Computed values

monoclinic Mo8Nb2W in C2/m
functional: r2SCAN meta-GGA
remark: metallic, and in good metals electrons carry most of the heat
bulk modulus divided by modulus of rigidity: 2.21
compressional wave velocity: 6.21 km s⁻¹
transverse sound velocity: 3.30 km s⁻¹
vm: 3.69 km s⁻¹
Debye temp.: 435 K
amorphous limit of the lattice thermal conductivity: 1.1 W m-1 K-1

trigonal CaHfIrO6 in P-31c
functional: r2SCAN meta-GGA
hydrostatic pressure coefficient of the energy gap: -10.4 meV/GPa
calculated ∂Eg/∂(ln V): 0.99 eV
calculated change in the smallest direct energy gap per unit volumetric strain: 0.92 eV
logarithmic volume derivative of the magnetic moment: 0.12
B: 94.6 GPa

orthorhombic Al5Hf6Nb in Cmmm
functional: r2SCAN meta-GGA
dNN(Hf–Al): 2.91 Å
dNN(Hf–Nb): 2.92 Å

monoclinic BiFO4Te in C2/m
functional: r2SCAN meta-GGA
formation energy per atom: -1.26 eV/atom

orthorhombic PdRu2Sc8 in Imm2
functional: r2SCAN meta-GGA
bulk resistivity times mean free path along the axis where the product is largest: 50.7 ×10⁻¹⁶ Ω m²

orthorhombic HfS5Sr2Zn in Cmc2_1
functional: r2SCAN meta-GGA
elastic constant C44: 28.1 GPa
elastic constant C55: 35.9 GPa
elastic constant C66: 34.9 GPa

orthorhombic Cs2Pd3Te4 in Fmmm
functional: r²SCAN+rVV10
formation energy per atom: -0.75 eV/atom

monoclinic Cs2Dy2HfS6 in C2/m
functional: HSE06 hybrid DFT
remark: 4f levels left out
calculated energy band gap: 2.91 eV

Cs2HgS2 in Pbam
functional: r²SCAN+rVV10 shifted to the HSE06 gap
refractive index na at 589 nm: 2.34
index of refraction for b-polarized light (589 nm): 2.00
index of refraction along c at a wavelength of 589 nm: 1.89

monoclinic La4PdSSe2 in P2/m
functional: r²SCAN+rVV10
bulk modulus B: 73 GPa

monoclinic DyHoK2O4 in P2/m
functional: r2SCAN meta-GGA
dNN(Ho–O): 2.29 Å
dNN(Dy–O): 2.30 Å
dNN(K–O): 2.78 Å

Sr2MgRh3As4 in P-4m2
functional: r2SCAN meta-GGA
dNN(Rh–As): 2.46 Å
dNN(Mg–As): 2.64 Å
dNN(Sr–As): 3.28 Å

monoclinic FeOsTe4 in P2/m
functional: r²SCAN shifted to the HSE06 gap
calculated optical absorption onset relative to Eg: 0.60 eV
photon energy hν at the 10 per micron onset of direct absorption: 1.73 eV
α_dir(589 nm): 25 per μm
theoretical maximum power conversion efficiency of a 0.5 μm thick solar cell from direct absorption: 17.0 %

orthorhombic NbRhZn in Imm2
functional: r2SCAN meta-GGA
principal EFG component Vzz at the Nb site: -0.42 ×10²¹ V/m²
asymmetry parameter of the electric field gradient at Nb: 0.36
size of the Nb NMR quadrupolar coupling CQ: 3.26 MHz
highest-frequency Nb NQR line: 0.538 MHz
principal EFG component Vzz at the Rh site: -4.46 ×10²¹ V/m²
asymmetry parameter of the electric field gradient at Rh: 0.04

monoclinic C14H18CuIN4S2 in C2/c
functional: r²SCAN+rVV10
principal EFG component Vzz at the Cu site: 13.1 ×10²¹ V/m²
asymmetry parameter of the electric field gradient at Cu: 0.20
size of the Cu NMR quadrupolar coupling CQ: 69.7 MHz
highest-frequency Cu NQR line: 35.1 MHz
principal EFG component Vzz at the S site: -21.4 ×10²¹ V/m²
asymmetry parameter of the electric field gradient at S: 0.82

monoclinic Ni2S in C2/c
functional: r2SCAN meta-GGA
Ni-3d N(EF) per eV per Ni atom: 0.67
S-3p N(EF) per eV per S atom: 0.36